Relaxed structures from a DFT study of the reaction Si3H8* → SiH3SiH2* + SiH3* on Si-terminated TaSi2(10-12) precovered with 3.9 N(CH3)2 per nm²

They can include metastable forms and reference structures, such as a clean host or a free molecule. Learned potentials proposed many of the starting structures, and made any amorphous part.

A slab (C12H36N6Si60Ta27), relaxed in rev-vdW-DF2 with the first 45 atoms held:
141
Lattice="14.3049 0 0 -4.6427 10.6756 0 0 0 25" pbc="T T F"
Si 10.787 1.638 6
Si 6.519 2.264 6.038
Si -0.298 5.197 6
Si 9.74 5.822 6.038
Si 2.923 8.755 6
Si -1.344 9.381 6.038
Si 13.721 0.529 6.488
Si 2.636 4.087 6.488
Si 5.857 7.646 6.488
Ta 8.317 0.564 6.88
Si 4.068 1.101 6.86
Ta 11.538 4.123 6.88
Si 7.289 4.66 6.86
Ta 0.454 7.681 6.88
Si 10.509 8.218 6.86
Ta 0.257 3.004 7.31
Ta 3.478 6.563 7.31
Ta 6.698 10.121 7.31
Ta 1.67 0.107 7.74
Ta 4.891 3.665 7.74
Ta 8.112 7.224 7.74
Si 9.069 3.049 7.759
Si -2.015 6.607 7.759
Si 1.205 10.166 7.759
Si 12.182 1.921 8.132
Si 1.098 5.48 8.132
Si 4.319 9.038 8.132
Si 6.761 2.045 8.581
Si 2.493 2.671 8.62
Si 9.981 5.604 8.581
Si 5.714 6.229 8.62
Si -1.103 9.162 8.581
Si 8.935 9.788 8.62
Si 9.695 0.936 9.069
Si -1.389 4.494 9.069
Si 1.831 8.053 9.069
Si 0.042 1.508 9.442
Si 3.263 5.067 9.442
Si 6.483 8.625 9.442
Ta 4.291 0.971 9.461
Ta 7.512 4.53 9.461
Ta 10.733 8.088 9.461
Ta 10.536 3.411 9.891
Ta -0.548 6.97 9.891
Ta 2.672 10.528 9.891
Ta 11.957 0.521 10.292
Si 5.032 3.43 10.295
Ta 0.868 4.082 10.287
Si 8.26 7.029 10.304
Ta 4.082 7.64 10.286
Si -2.809 10.556 10.311
Si 8.186 2.317 10.684
Si 11.4 5.878 10.713
Si 0.319 9.451 10.702
Si 12.778 3.081 11.159
Si 1.706 6.639 11.152
Si 9.146 9.603 11.249
Si 4.914 10.182 11.157
Si 2.682 2.455 11.263
Si 5.88 6.04 11.301
Si 5.641 1.338 11.727
Si 8.896 4.91 11.747
Si -2.19 8.468 11.755
Ta 0.286 1.412 12.025
Ta 3.51 4.95 12.004
Ta 6.741 8.553 11.988
Si 10.364 1.912 12.181
Si 2.526 9.002 12.209
Ta 6.511 3.766 12.328
Si -0.731 5.483 12.294
Ta 9.746 7.369 12.346
Ta 3.31 0.222 12.391
Ta 7.927 0.849 12.769
Ta 0.12 7.994 12.795
Si 12.188 0.425 12.899
Si 1.11 3.921 12.884
Ta 11.156 4.394 12.853
Si 4.386 7.5 12.92
Si 4.141 2.662 13.214
Si 7.359 6.317 13.245
Si -3.733 9.788 13.217
Si 8.763 3.201 13.536
Si 1.04 10.401 13.629
Si 1.895 6.243 13.744
Si -2.362 6.843 13.677
Si -1.194 2.883 13.789
Si 5.299 10.147 13.815
N 9.921 3.842 14.824
H 6.353 4.04 14.827
N 6.954 6.07 14.923
H 0.015 7.479 15.026
H 10.542 1.82 15.084
H 9.341 5.848 15.173
H 5.079 5.173 15.338
N -2.09 7.457 15.3
H 0.159 0.878 15.404
C 6.161 4.967 15.408
N -0.795 2.752 15.49
H 2.38 3.913 15.472
N 2.184 6.011 15.466
H 7.713 7.932 15.474
N 5.644 10.09 15.542
H 7.754 10.123 15.472
C 10.267 2.69 15.688
C 9.631 4.962 15.736
C -0.77 7.853 15.736
H 2.212 8.104 15.741
H 10.187 7.685 15.827
H -0.669 8.949 15.844
H -1.659 4.637 15.853
C 7.07 7.144 15.883
H 3.579 10.158 15.963
C 0.09 1.756 16.063
C 2.525 4.774 16.139
H 6.087 7.595 16.12
H 1.119 2.142 16.21
C -3.119 7.918 16.213
C 6.93 10.255 16.19
H 9.397 2.427 16.316
H 11.107 2.954 16.341
C -0.984 3.917 16.34
H 10.542 5.182 16.315
C 2.492 7.18 16.271
H -3.068 9.018 16.344
H 8.824 4.694 16.443
H -0.032 4.443 16.532
H 6.413 4.733 16.462
H 3.576 4.766 16.484
H 3.578 7.237 16.491
C 4.544 10.138 16.492
H 11.67 0.591 16.63
H -0.494 7.379 16.701
H 7.519 6.772 16.827
H -0.289 1.423 17.049
H 1.897 4.631 17.039
H 7.064 9.528 17.013
H 9.247 0.366 17.129
H 1.955 7.153 17.24
H -2.996 7.452 17.212
H 4.563 9.26 17.167
H -1.41 3.631 17.323
